DFT results

According to r²SCAN, the (0001) surface of Ca3Cu2Zn2As4 in P-3m1 (ending in Zn over As) has a surface energy σ of 0.5 J m-2.
According to r²SCAN, the (114) surface of CoPd7 in I4/mmm (ending in CoPd7 over CoPd7) has an isotropic surface stress f (tensile positive) of 2.1 N/m.